DFT results

monoclinic Hf₂Zr₃Rh₂ (C2/m, No. 12) was studied in r2SCAN, where its plasma frequency ωp equals 3.00 eV, its RMS Fermi velocity equals 2.45 ×10⁵ m/s, its λ × ρ0 equals 14.9 ×10⁻¹⁶ Ω m², its ħω_p,min equals 2.65 eV, its maximum plasma frequency equals 3.42 eV and its product of bulk resistivity and mean free path (ρ0λ) along the optimal axis equals 12.1 ×10⁻¹⁶ Ω m².
Within r2SCAN, orthorhombic KAu₄Sn₆ (Fddd, No. 70) is found to have a plasma frequency ωp of 3.59 eV, an RMS Fermi velocity of 6.44 ×10⁵ m/s, a λ × ρ0 of 26.8 ×10⁻¹⁶ Ω m², a ħω_p,min of 2.29 eV, a maximum plasma frequency of 4.11 eV and a product of bulk resistivity and mean free path (ρ0λ) along the optimal axis of 20.0 ×10⁻¹⁶ Ω m².
Within r2SCAN, tetragonal Pt₂Ag₂B (P4/mbm, No. 127) is found to have a plasma frequency ωp of 4.49 eV, an RMS Fermi velocity of 9.46 ×10⁵ m/s, a λ × ρ0 of 23.9 ×10⁻¹⁶ Ω m², a ħω_p,min of 3.68 eV, a maximum plasma frequency of 5.77 eV and a product of bulk resistivity and mean free path (ρ0λ) along the optimal axis of 14.8 ×10⁻¹⁶ Ω m².
cubic Ag₂Ru₂O₇ (Fd-3m, No. 227) was studied in r2SCAN, where its plasma frequency ωp equals 1.78 eV, its RMS Fermi velocity equals 2.22 ×10⁵ m/s, its λ × ρ0 equals 37.0 ×10⁻¹⁶ Ω m² and its transport spin polarization equals -7 %.
Within r2SCAN, orthorhombic V₂Ru (Cmcm, No. 63) is found to have a plasma frequency ωp of 4.98 eV, an RMS Fermi velocity of 4.71 ×10⁵ m/s, a λ × ρ0 of 10.2 ×10⁻¹⁶ Ω m², a ħω_p,min of 4.84 eV, a maximum plasma frequency of 5.23 eV and a product of bulk resistivity and mean free path (ρ0λ) along the optimal axis of 9.34 ×10⁻¹⁶ Ω m².
Within r²SCAN+rVV10, PdTeS (P3m1) is found to have a plasma frequency ωp of 4.40 eV, an RMS Fermi velocity of 6.20 ×10⁵ m/s, a λ × ρ0 of 16.7 ×10⁻¹⁶ Ω m², a ħω_p,min of 4.07 eV, a maximum plasma frequency of 4.55 eV and a product of bulk resistivity and mean free path (ρ0λ) along the optimal axis of 16.0 ×10⁻¹⁶ Ω m².
Within r2SCAN, tetragonal Mg₂RhSi₂ (P4/mbm, No. 127) is found to have a plasma frequency ωp of 3.94 eV, an RMS Fermi velocity of 7.55 ×10⁵ m/s, a λ × ρ0 of 24.4 ×10⁻¹⁶ Ω m², a ħω_p,min of 3.39 eV, a maximum plasma frequency of 4.87 eV and a product of bulk resistivity and mean free path (ρ0λ) along the optimal axis of 16.7 ×10⁻¹⁶ Ω m².
tetragonal Ti₃Co₂In (P4/mmm, No. 123) was studied in r2SCAN, where its plasma frequency ωp equals 2.36 eV, its RMS Fermi velocity equals 2.53 ×10⁵ m/s, its λ × ρ0 equals 24.2 ×10⁻¹⁶ Ω m², its ħω_p,min equals 1.26 eV, its maximum plasma frequency equals 2.75 eV and its product of bulk resistivity and mean free path (ρ0λ) along the optimal axis equals 18.6 ×10⁻¹⁶ Ω m².
tetragonal Mg₂PdSn₂ (I4₁/amd, No. 141) was studied in r2SCAN, where its plasma frequency ωp equals 3.09 eV, its RMS Fermi velocity equals 6.19 ×10⁵ m/s, its λ × ρ0 equals 35.4 ×10⁻¹⁶ Ω m², its ħω_p,min equals 2.55 eV, its maximum plasma frequency equals 3.32 eV and its product of bulk resistivity and mean free path (ρ0λ) along the optimal axis equals 30.9 ×10⁻¹⁶ Ω m².
Ca2CuZn5 (Cmcm) was studied in r2SCAN, where its plasma frequency ωp equals 4.45 eV, its RMS Fermi velocity equals 5.75 ×10⁵ m/s, its λ × ρ0 equals 15.3 ×10⁻¹⁶ Ω m², its ħω_p,min equals 3.59 eV, its maximum plasma frequency equals 4.96 eV and its product of bulk resistivity and mean free path (ρ0λ) along the optimal axis equals 12.8 ×10⁻¹⁶ Ω m².
MgSn3 (P63/mmc) was studied in r2SCAN, where its plasma frequency ωp equals 7.57 eV, its RMS Fermi velocity equals 11.2 ×10⁵ m/s, its λ × ρ0 equals 10.1 ×10⁻¹⁶ Ω m², its ħω_p,min equals 7.26 eV, its maximum plasma frequency equals 8.16 eV and its product of bulk resistivity and mean free path (ρ0λ) along the optimal axis equals 8.70 ×10⁻¹⁶ Ω m².
Within r2SCAN, monoclinic Pd₃PtAu (P2₁/c, No. 14) is found to have a plasma frequency ωp of 4.15 eV, an RMS Fermi velocity of 3.03 ×10⁵ m/s, a λ × ρ0 of 11.8 ×10⁻¹⁶ Ω m², a ħω_p,min of 3.91 eV, a maximum plasma frequency of 4.43 eV and a product of bulk resistivity and mean free path (ρ0λ) along the optimal axis of 10.2 ×10⁻¹⁶ Ω m².
tetragonal Zr₂Pd₂Cu₂InGa (P-4m2, No. 115) was studied in r2SCAN, where its plasma frequency ωp equals 3.74 eV, its RMS Fermi velocity equals 4.98 ×10⁵ m/s, its λ × ρ0 equals 18.4 ×10⁻¹⁶ Ω m², its ħω_p,min equals 3.57 eV, its maximum plasma frequency equals 3.82 eV and its product of bulk resistivity and mean free path (ρ0λ) along the optimal axis equals 17.5 ×10⁻¹⁶ Ω m².
orthorhombic ZrTi (Pmc2₁, No. 26) was studied in r2SCAN, where its plasma frequency ωp equals 2.06 eV, its RMS Fermi velocity equals 2.16 ×10⁵ m/s, its λ × ρ0 equals 27.6 ×10⁻¹⁶ Ω m², its ħω_p,min equals 1.53 eV, its maximum plasma frequency equals 2.34 eV and its product of bulk resistivity and mean free path (ρ0λ) along the optimal axis equals 19.2 ×10⁻¹⁶ Ω m².
MnFe3 (I4/mmm) was studied in r2SCAN, where its plasma frequency ωp equals 4.60 eV, its RMS Fermi velocity equals 4.04 ×10⁵ m/s, its λ × ρ0 equals 12.4 ×10⁻¹⁶ Ω m², its ħω_p,min equals 4.55 eV, its maximum plasma frequency equals 4.69 eV and its product of bulk resistivity and mean free path (ρ0λ) along the optimal axis equals 12.2 ×10⁻¹⁶ Ω m².
Within r2SCAN, orthorhombic ThMoB₄ (Cmmm, No. 65) is found to have a plasma frequency ωp of 2.81 eV, an RMS Fermi velocity of 3.25 ×10⁵ m/s, a λ × ρ0 of 22.6 ×10⁻¹⁶ Ω m², a ħω_p,min of 2.17 eV, a maximum plasma frequency of 3.29 eV and a product of bulk resistivity and mean free path (ρ0λ) along the optimal axis of 16.6 ×10⁻¹⁶ Ω m².